Computed values

HSE06+SOC run on elpasolite caesium sodium bismuth chloride, hole-type charge carriers finished: S at carrier concentration 1e+18 cm⁻³ and T = 600 K = 760 μV/K, S at carrier concentration 1e+19 cm⁻³ and T = 600 K = 561 μV/K, S at carrier concentration 1e+20 cm⁻³ and T = 600 K = 362 μV/K, S at carrier concentration 1e+21 cm⁻³ and T = 600 K = 156 μV/K
HSE06+SOC run on trigonal diyttrium dioxide sulfide, CB electrons finished: S at carrier concentration 1e+18 cm⁻³ and T = 600 K = -596 μV/K, S at carrier concentration 1e+19 cm⁻³ and T = 600 K = -399 μV/K, S at carrier concentration 1e+20 cm⁻³ and T = 600 K = -211 μV/K, S at carrier concentration 1e+21 cm⁻³ and T = 600 K = -80 μV/K
HSE06+SOC run on dialuminum triselenide (Cc, no. 9), CB electrons finished: S at carrier concentration 1e+18 cm⁻³ and T = 600 K = -438 μV/K, S at carrier concentration 1e+19 cm⁻³ and T = 600 K = -258 μV/K, S at carrier concentration 1e+20 cm⁻³ and T = 600 K = -166 μV/K, S at carrier concentration 1e+21 cm⁻³ and T = 600 K = -80 μV/K
r²SCAN+SOC run on yttrium titanium oxysulfide (I4/mmm, no. 139), hole-type charge carriers (remark: The undoped crystal's own electrons and holes change the coefficient by 10 μV/K or more up to 10¹⁸ per cm³ at 900 K, and the second set's often at heavier doping and lower temperature too. Those values hang on the gap, and on giving electrons and holes the same relaxation time. r2SCAN usually makes a gap too narrow. HSE06 gives these bands a gap of 1.91 eV) finished: S at carrier concentration 1e+18 cm⁻³ and T = 600 K = 632 μV/K, S at carrier concentration 1e+19 cm⁻³ and T = 600 K = 435 μV/K, S at carrier concentration 1e+20 cm⁻³ and T = 600 K = 248 μV/K, S at carrier concentration 1e+21 cm⁻³ and T = 600 K = 126 μV/K
r²SCAN+SOC run on SrTeSe₂ (Pm, no. 6), CB electrons (remark: The undoped crystal's own electrons and holes change the coefficient by 10 μV/K or more up to 10¹⁸ per cm³ at 600 K and up to 10¹⁹ at 900 K, and the second set's often at heavier doping and lower temperature too. Those values hang on the gap, and on giving electrons and holes the same relaxation time. r2SCAN usually makes a gap too narrow. HSE06 gives these bands a gap of 0.78 eV) finished: S at carrier concentration 1e+18 cm⁻³ and T = 600 K = -435 μV/K, S at carrier concentration 1e+19 cm⁻³ and T = 600 K = -289 μV/K, S at carrier concentration 1e+20 cm⁻³ and T = 600 K = -140 μV/K, S at carrier concentration 1e+21 cm⁻³ and T = 600 K = -65 μV/K
r²SCAN+SOC run on Ba3Ag2S4 (C2/m), electrons finished: S at carrier concentration 1e+18 cm⁻³ and T = 600 K = -531 μV/K, S at carrier concentration 1e+19 cm⁻³ and T = 600 K = -339 μV/K, S at carrier concentration 1e+20 cm⁻³ and T = 600 K = -182 μV/K, S at carrier concentration 1e+21 cm⁻³ and T = 600 K = -57 μV/K
r²SCAN+SOC run on C₆H₁₂O₁₄P₂Zn (P-1, no. 2), hole-type charge carriers (remark: The holes are so heavy that they may hop rather than move in bands, which the calculation assumes) finished: S at carrier concentration 1e+18 cm⁻³ and T = 600 K = 780 μV/K, S at carrier concentration 1e+19 cm⁻³ and T = 600 K = 582 μV/K, S at carrier concentration 1e+20 cm⁻³ and T = 600 K = 384 μV/K, S at carrier concentration 1e+21 cm⁻³ and T = 600 K = 184 μV/K
r²SCAN+SOC run on Ba(OH)Br·2H2O (P4/nmm), holes finished: S at carrier concentration 1e+18 cm⁻³ and T = 600 K = 795 μV/K, S at carrier concentration 1e+19 cm⁻³ and T = 600 K = 596 μV/K, S at carrier concentration 1e+20 cm⁻³ and T = 600 K = 399 μV/K, S at carrier concentration 1e+21 cm⁻³ and T = 600 K = 210 μV/K
r²SCAN+SOC run on B20 PtAl (P2₁3, no. 198), hole-type charge carriers (remark: The undoped crystal's own electrons and holes change the coefficient by 10 μV/K or more up to 10²¹ per cm³ at 300 K, up to 10²¹ at 600 K and up to 10²¹ at 900 K, and the second set's often at heavier doping and lower temperature too. Those values hang on the overlap, and on giving electrons and holes the same relaxation time. HSE06 gives these bands no gap) finished: S at carrier concentration 1e+18 cm⁻³ and T = 600 K = 34 μV/K, S at carrier concentration 1e+19 cm⁻³ and T = 600 K = 34 μV/K, S at carrier concentration 1e+20 cm⁻³ and T = 600 K = 35 μV/K, S at carrier concentration 1e+21 cm⁻³ and T = 600 K = 43 μV/K
r²SCAN+SOC run on HfTi₂Pd₄As₄ (Pm, no. 6), CB electrons (remark: The undoped crystal's own electrons and holes change the coefficient by 10 μV/K or more up to 10²¹ per cm³ at 300 K, up to 10²¹ at 600 K and up to 10²¹ at 900 K, and the second set's often at heavier doping and lower temperature too. Those values, of which some even have their sign reversed, hang on the overlap, and on giving electrons and holes the same relaxation time. r2SCAN can close a real gap. HSE06 gives these bands no gap) finished: S at carrier concentration 1e+18 cm⁻³ and T = 600 K = 12 μV/K, S at carrier concentration 1e+19 cm⁻³ and T = 600 K = 11 μV/K, S at carrier concentration 1e+20 cm⁻³ and T = 600 K = 4 μV/K, S at carrier concentration 1e+21 cm⁻³ and T = 600 K = -36 μV/K
r²SCAN+SOC run on YBiO3 (C2/m), holes finished: S at carrier concentration 1e+18 cm⁻³ and T = 600 K = 728 μV/K, S at carrier concentration 1e+19 cm⁻³ and T = 600 K = 529 μV/K, S at carrier concentration 1e+20 cm⁻³ and T = 600 K = 331 μV/K, S at carrier concentration 1e+21 cm⁻³ and T = 600 K = 137 μV/K
HSE06+SOC run on β-K2SO4-type dibarium silicate, hole-type charge carriers finished: S at carrier concentration 1e+18 cm⁻³ and T = 600 K = 808 μV/K, S at carrier concentration 1e+19 cm⁻³ and T = 600 K = 609 μV/K, S at carrier concentration 1e+20 cm⁻³ and T = 600 K = 411 μV/K, S at carrier concentration 1e+21 cm⁻³ and T = 600 K = 212 μV/K
HSE06+SOC run on Ca₂MgBiN (P4/mmm, no. 123), CB electrons finished: S at carrier concentration 1e+18 cm⁻³ and T = 600 K = 11 μV/K, S at carrier concentration 1e+19 cm⁻³ and T = 600 K = -2 μV/K, S at carrier concentration 1e+20 cm⁻³ and T = 600 K = -57 μV/K
HSE06+SOC run on anti-Ruddlesden-Popper Ca₄Sb₂O (I4/mmm, no. 139), hole-type charge carriers finished: S at carrier concentration 1e+18 cm⁻³ and T = 600 K = 519 μV/K, S at carrier concentration 1e+19 cm⁻³ and T = 600 K = 323 μV/K, S at carrier concentration 1e+20 cm⁻³ and T = 600 K = 146 μV/K, S at carrier concentration 1e+21 cm⁻³ and T = 600 K = 43 μV/K
r²SCAN+SOC run on MoTe₄Br (P-1, no. 2), hole-type charge carriers (remark: The undoped crystal's own electrons and holes change the coefficient by 10 μV/K or more up to 10¹⁹ per cm³ at 900 K, and the second set's often at heavier doping and lower temperature too. Those values, of which some even have their sign reversed, hang on the gap, and on giving electrons and holes the same relaxation time. r2SCAN usually makes a gap too narrow. HSE06 gives these bands a gap of 1.29 eV) finished: S at carrier concentration 1e+18 cm⁻³ and T = 600 K = 670 μV/K, S at carrier concentration 1e+19 cm⁻³ and T = 600 K = 475 μV/K, S at carrier concentration 1e+20 cm⁻³ and T = 600 K = 278 μV/K, S at carrier concentration 1e+21 cm⁻³ and T = 600 K = 96 μV/K
r²SCAN+SOC run on La₂ZnTi₂O₈ (P-4m2, no. 115), CB electrons finished: S at carrier concentration 1e+18 cm⁻³ and T = 600 K = -631 μV/K, S at carrier concentration 1e+19 cm⁻³ and T = 600 K = -433 μV/K, S at carrier concentration 1e+20 cm⁻³ and T = 600 K = -235 μV/K, S at carrier concentration 1e+21 cm⁻³ and T = 600 K = -58 μV/K
r²SCAN+SOC run on BaAu₂SiSe₃S (P1, no. 1), CB electrons finished: S at carrier concentration 1e+18 cm⁻³ and T = 600 K = -432 μV/K, S at carrier concentration 1e+19 cm⁻³ and T = 600 K = -240 μV/K, S at carrier concentration 1e+20 cm⁻³ and T = 600 K = -97 μV/K
HSE06+SOC run on Hg₂GeO₄ (Fddd, no. 70), CB electrons finished: S at carrier concentration 1e+18 cm⁻³ and T = 600 K = -469 μV/K, S at carrier concentration 1e+19 cm⁻³ and T = 600 K = -274 μV/K, S at carrier concentration 1e+20 cm⁻³ and T = 600 K = -107 μV/K
HSE06+SOC run on stibnite diantimony trisulfide (Pnma, no. 62), CB electrons finished: S at carrier concentration 1e+18 cm⁻³ and T = 600 K = -601 μV/K, S at carrier concentration 1e+19 cm⁻³ and T = 600 K = -403 μV/K, S at carrier concentration 1e+20 cm⁻³ and T = 600 K = -208 μV/K, S at carrier concentration 1e+21 cm⁻³ and T = 600 K = -44 μV/K
HSE06+SOC run on half-Heusler TaRuSb, hole-type charge carriers finished: S at carrier concentration 1e+18 cm⁻³ and T = 600 K = 694 μV/K, S at carrier concentration 1e+19 cm⁻³ and T = 600 K = 496 μV/K, S at carrier concentration 1e+20 cm⁻³ and T = 600 K = 303 μV/K, S at carrier concentration 1e+21 cm⁻³ and T = 600 K = 139 μV/K
HSE06+SOC run on trilithium niobate (P2/c, no. 13), CB electrons finished: S at carrier concentration 1e+18 cm⁻³ and T = 600 K = -737 μV/K, S at carrier concentration 1e+19 cm⁻³ and T = 600 K = -539 μV/K, S at carrier concentration 1e+20 cm⁻³ and T = 600 K = -345 μV/K, S at carrier concentration 1e+21 cm⁻³ and T = 600 K = -170 μV/K
r²SCAN+SOC run on Na3Mg(CO3)(PO4) (P21/m), electrons finished: S at carrier concentration 1e+18 cm⁻³ and T = 600 K = -519 μV/K, S at carrier concentration 1e+19 cm⁻³ and T = 600 K = -323 μV/K, S at carrier concentration 1e+20 cm⁻³ and T = 600 K = -143 μV/K
r²SCAN+SOC run on NdPt₃B (P4mm, no. 99), CB electrons (remark: The undoped crystal's own electrons and holes change the coefficient by 10 μV/K or more up to 10²⁰ per cm³ at 300 K, up to 10²¹ at 600 K and up to 10²¹ at 900 K, and the second set's often at heavier doping and lower temperature too. Those values hang on the overlap, and on giving electrons and holes the same relaxation time. r2SCAN can close a real gap. In the DFT code and without spin-orbit coupling, HSE06 gives these bands no gap) finished: S at carrier concentration 1e+18 cm⁻³ and T = 600 K = -4 μV/K, S at carrier concentration 1e+19 cm⁻³ and T = 600 K = -4 μV/K, S at carrier concentration 1e+20 cm⁻³ and T = 600 K = -4 μV/K, S at carrier concentration 1e+21 cm⁻³ and T = 600 K = -6 μV/K
r²SCAN+SOC run on Sr3PN (Pm-3m), electrons (remark: The undoped crystal's own electrons and holes change the coefficient by 10 μV/K or more up to 10¹⁸ per cm³ at 900 K, and the second set's often at heavier doping and lower temperature too. Those values hang on the gap, and on giving electrons and holes the same relaxation time. r2SCAN usually makes a gap too narrow. HSE06 gives these bands a gap of 1.29 eV) finished: S at carrier concentration 1e+18 cm⁻³ and T = 600 K = -523 μV/K, S at carrier concentration 1e+19 cm⁻³ and T = 600 K = -327 μV/K, S at carrier concentration 1e+20 cm⁻³ and T = 600 K = -149 μV/K, S at carrier concentration 1e+21 cm⁻³ and T = 600 K = -47 μV/K
HSE06+SOC run on BaMgO₂ (P4/nmm, no. 129), CB electrons finished: S at carrier concentration 1e+18 cm⁻³ and T = 600 K = -506 μV/K, S at carrier concentration 1e+19 cm⁻³ and T = 600 K = -311 μV/K, S at carrier concentration 1e+20 cm⁻³ and T = 600 K = -135 μV/K
HSE06+SOC run on BST 50/50 (P4/mmm, no. 123), CB electrons finished: S at carrier concentration 1e+18 cm⁻³ and T = 600 K = -697 μV/K, S at carrier concentration 1e+19 cm⁻³ and T = 600 K = -499 μV/K, S at carrier concentration 1e+20 cm⁻³ and T = 600 K = -304 μV/K, S at carrier concentration 1e+21 cm⁻³ and T = 600 K = -130 μV/K
r²SCAN+SOC run on caesium bromate (R3m, no. 160), hole-type charge carriers finished: S at carrier concentration 1e+18 cm⁻³ and T = 600 K = 752 μV/K, S at carrier concentration 1e+19 cm⁻³ and T = 600 K = 554 μV/K, S at carrier concentration 1e+20 cm⁻³ and T = 600 K = 358 μV/K, S at carrier concentration 1e+21 cm⁻³ and T = 600 K = 184 μV/K
r²SCAN+SOC run on TeSe2 (R-3m), holes (remark: The undoped crystal's own electrons and holes change the coefficient by 10 μV/K or more up to 10¹⁹ per cm³ at 300 K, up to 10²⁰ at 600 K and up to 10²⁰ at 900 K, and the second set's often at heavier doping and lower temperature too. Those values, of which some even have their sign reversed, hang on the gap, and on giving electrons and holes the same relaxation time. r2SCAN usually makes a gap too narrow. HSE06 gives these bands a gap of 0.25 eV) finished: S at carrier concentration 1e+18 cm⁻³ and T = 600 K = -1 μV/K, S at carrier concentration 1e+19 cm⁻³ and T = 600 K = 141 μV/K, S at carrier concentration 1e+20 cm⁻³ and T = 600 K = 340 μV/K, S at carrier concentration 1e+21 cm⁻³ and T = 600 K = 173 μV/K
r²SCAN+SOC run on AgZn₂GaSe₄ (Pm, no. 6), CB electrons (remark: The undoped crystal's own electrons and holes change the coefficient by 10 μV/K or more up to 10¹⁸ per cm³ at 300 K, up to 10¹⁹ at 600 K and up to 10¹⁹ at 900 K, and the second set's often at heavier doping and lower temperature too. Those values hang on the gap, and on giving electrons and holes the same relaxation time. r2SCAN usually makes a gap too narrow. HSE06 gives these bands a gap of 0.53 eV) finished: S at carrier concentration 1e+18 cm⁻³ and T = 600 K = -66 μV/K, S at carrier concentration 1e+19 cm⁻³ and T = 600 K = -98 μV/K, S at carrier concentration 1e+20 cm⁻³ and T = 600 K = -55 μV/K
HSE06+SOC run on CaAl2As2O7 (R32), electrons finished: S at carrier concentration 1e+18 cm⁻³ and T = 600 K = -703 μV/K, S at carrier concentration 1e+19 cm⁻³ and T = 600 K = -505 μV/K, S at carrier concentration 1e+20 cm⁻³ and T = 600 K = -306 μV/K, S at carrier concentration 1e+21 cm⁻³ and T = 600 K = -112 μV/K
HSE06+SOC run on scandium metaphosphate (Cc, no. 9), hole-type charge carriers (remark: The holes are so heavy that they may hop rather than move in bands, which the calculation assumes) finished: S at carrier concentration 1e+18 cm⁻³ and T = 600 K = 768 μV/K, S at carrier concentration 1e+19 cm⁻³ and T = 600 K = 570 μV/K, S at carrier concentration 1e+20 cm⁻³ and T = 600 K = 371 μV/K, S at carrier concentration 1e+21 cm⁻³ and T = 600 K = 170 μV/K
HSE06+SOC run on C₁₂H₁₈BaN₈O₁₀ (C2, no. 5), hole-type charge carriers finished: S at carrier concentration 1e+18 cm⁻³ and T = 600 K = 744 μV/K, S at carrier concentration 1e+19 cm⁻³ and T = 600 K = 546 μV/K, S at carrier concentration 1e+20 cm⁻³ and T = 600 K = 346 μV/K, S at carrier concentration 1e+21 cm⁻³ and T = 600 K = 135 μV/K